DFT results

Within PBEsol, orthorhombic BiSn2Ag (Cmcm) is found to have a lowest optical-branch frequency at the BZ center (negative for an imaginary mode) of 32.07 1/cm.
Within BEEF-vdW, tetragonal Bi2Y2Ba2S(100) (I4/mmm) (thickness t = 12.9 Å) is found to have a density of states within about 0.2 eV of the Fermi energy of 0.950 states/eV per atom.
Within PBEsol, a neutral Cu interstitial in 4H-GeC (P63mc) (32-atom cell, Ge-rich) is found to have a defect formation energy of 5.44 eV.
Within BEEF-vdW, tetragonal AlCoMn2(110) (P4mm) (thickness t = 6.0 Å) is found to have a magnetization M of 1.97 Bohr magnetons per atom.
Within rMS-RPBEl, triclinic Ta2CuO6(001) (P-1) (thickness t = 5.9 Å) (remark: not the ground state) is found to have a theoretical VBM–CBM gap of 1.74 eV. As measured, bulk Ta2CuO6 (phase not stated) has a band gap of 2.4 eV (approximate).
tetragonal Cu2PtCo (I4/mmm) was studied in PBEsol, where its magnetization M equals 0.53 Bohr magnetons per atom.
A neutral H interstitial in KICl2 (R-3m) (28-atom cell, from the pure elements) was studied in AM05 (remark: doubtful: it includes the strain energy of another functional's geometry), where its defect formation energy equals 0.51 eV.
Within r2SCAN, cubic PdPtZrMg (F-43m) is found to have an E_form of -0.90 eV per atom.
tetragonal ZnPt4Co(110) (P4/mmm) (thickness t = 3.9 Å) was studied in PBEsol, where its mean nearest-neighbour (NN) spacing equals 2.531 Å, its vertical distance between the film's topmost and bottommost nuclei equals 2.395 Å and its shortest interatomic distance equals 2.419 Å.
Within HSEsol, a (010) film of BaZnP (about 12 Å thick (on the ordered crystal's own axes), with Cd for the outermost Zn) is found to have an ionization energy of 3.17 eV.
Within GW (G0W0 from r2SCAN), AgBC4N4 (P-43m) is found to have a theoretical VBM–CBM gap of 7.58 eV.
gamma-TeO2(100) (P212121) (thickness t = 6.4 Å) was studied in MACE-MPA-0 (machine-learned potential), where its surface energy per unit area equals 0.42 J/m2.
Sn5Ge7 (P3) was studied in HSE12, where its density of states within about 0.4 eV of the Fermi energy equals 0.030 states/eV per atom.
rhombohedral AlGa7P2Sb6 (R3m) was studied in HSE06, where its theoretical electronic gap between occupied and empty levels equals 0.163 eV.
Within r2SCAN+D3(BJ)-ATM, a Cu_Pd center (site 2 of 5) in tetragonal AlPd12Sc3 (P4/mmm) (1 in every 24 substituted) is found to have a density of states within about 0.4 eV of the Fermi energy of 0.569 states/eV per atom.
hexagonal NiMg2Te3 (P6322) was studied in r2SCAN (remark: not the ground state; doubtful), where its density of states within about 0.4 eV of the Fermi energy equals 0.477 states/eV per atom and its maximum phonon frequency at Γ (simulation cell) equals 269.6 1/cm.